| Crystal | Space group | Case | Functional | Remark | Result |
|---|---|---|---|---|---|
| tetragonal Ag5Cu | P4/mmm | - | PBEsol | - | formation energy per atom 0.03 eV per atom |
| La2SnO5 | Pbam | (010) surface, 9.7 Å film | r2SCAN | - | calculated band gap Eg 2.86 eV |
| (110)-oriented tetragonal Mn4Co3Ni surface | P4/mmm | film 10.0 angstroms in thickness | MACE-MPA-0 (machine-learned potential) | - | surface energy γ 1.99 J m⁻² |
| orthorhombic TiVO4 | Pmc21 | substitutional Bi on the vanadium site, 1 out of 4 | r2SCAN | - | total spin magnetic moment of the cell 2 μB; largest single-site spin moment (m_max) 0.710 μB |
| orthorhombic YAsO | Imm2 | - | SevenNet-l3i5 (machine-learned potential) | - | formation energy per atom -2.35 eV per atom |
| pseudo-hollandite TlCr5S8 | - | neutral Cr vacancy (site 3 of 3), 28-atom simulation cell, with respect to the elemental phases | MACE-MPA-0 (machine-learned potential) | not the ground state | formation energy E_f 2.30 eV |
| orthorhombic W2TiHf2N5 | Imm2 | - | PBEsol | - | mean density of states in a window of roughly ±0.4 eV centred on EF 0.344 states/eV per atom |
| monoclinic HfZrSeTe3 | Cm | substitutional Sb on the Te site (site 2 of 3), 1 out of 18 | HSEsol | - | mean density of states in a window of roughly ±0.4 eV centred on EF 0.144 states/eV per atom |
| FeCo2Ga | Fm-3m | Hf substituting for Ga, 1 in 8 | PBEsol+DMFT | - | long-time d-shell moment in the paramagnet (maximum over sites) 2.605 μB; largest instantaneous d-shell magnetic moment 2.800 μB |
| (100)-oriented orthorhombic K2TlPO4 surface | Imm2 | film 8.5 angstroms in thickness | MACE-MPA-0 (machine-learned potential) | - | surface energy γ 0.46 J m⁻² |
| FePt8 | - | (100)-oriented film, thickness ≈ 8 Å, indexed as {110} in the underlying cubic cell, Pd substituted for the outermost Pt | PBEsol | - | mean density of states in a window of roughly ±0.2 eV centred on EF 1.242 states/eV per atom; spin polarization ratio near the Fermi energy -14.40 %; largest single-site spin moment (m_max) 3.317 μB |
| monoclinic HfPt2S3Se3 | Cm | two-dimensional structure, 3L | r²SCAN+D3(BJ) | - | cleavage energy 0.44 J m⁻² |
| tetragonal Y2Ir4Ge3Si | P-4m2 | - | r2SCAN | - | mean density of states in a window of roughly ±0.4 eV centred on EF 0.448 states/eV per atom |
| Ga4Te2SeS | - | neutral Ga vacancy (site 7 of 8) in a sheet, 32-atom supercell | r2SCAN | doubtful | calculated maximum bandgap in the neighbourhood of the Fermi energy 0.445 eV |
| orthorhombic B2PN | Amm2 | - | r²SCAN+rVV10 | - | mass density 2.233 g/cm³; nearest-neighbor distance averaged over all atoms 1.556 Å; average distance from N to its 3 nearest neighbors 1.517 Å; average distance from P to its 3 nearest neighbors 1.806 Å |
| BaPt4Si4 | - | (100)-oriented film, with a thickness of about 13 Å, orientation given in the ordered crystal's own axes | r2SCAN | - | mean density of states in a window of roughly ±0.2 eV centred on EF 0.323 states/eV per atom |
| trigonal Zr3IrCoNiAl3 | P3 | neutral Ir antisite on the Zr site, 27-atom simulation cell, with respect to the elemental phases | MS-B86bl | doubtful: it includes the strain energy of another functional's geometry | formation energy E_f 1.53 eV |
| Cr | Pm-3n | - | HISS | - | mean density of states in a window of roughly ±0.4 eV centred on EF 0.378 states/eV per atom |
| monoclinic HfTi2CrC4 | C2/m | - | HSE06 | - | magnetization M 0.25 μ_B/atom |
| YAuSi | - | (001) film, about 12 Å thick (on the ordered crystal's own axes), with Gd for the outermost Y | PBEsol | - | nearest-neighbor distance averaged over all atoms 2.690 Å; thickness between the outermost atoms 10.55 Å; shortest interatomic distance between a substituted site and the remainder of the film 2.946 Å |
| orthorhombic Hf3TiV2Si4Ge2 | Pmm2 | - | TM | doubtful: the cell isn't fully relaxed | formation energy per atom -0.49 eV per atom |
| (100)-oriented tetragonal Na2CdTiO4 surface | I-4 | film 7.6 angstroms in thickness | r2SCAN | - | conduction band minimum below the vacuum level 3.18 eV |
| hexagonal IrAl3 | P63/mmc | substitutional Co on the Al site (11-fold site), x_Co = 16.7% | PBEsol | - | mean density of states in a window of roughly ±0.4 eV centred on EF 0.530 states/eV per atom |
| (110)-oriented tetragonal Y5PtTe4 surface | I4/mmm | film 8.9 angstroms in thickness | HSE06 | - | WF 3.06 eV |